First-principles data

Q: What does PBEsol give for a (001) slab of Na2LiNi3O6 [P-1] (film thickness 12.4 Å)?
A: The work function Φ is 3.5 eV.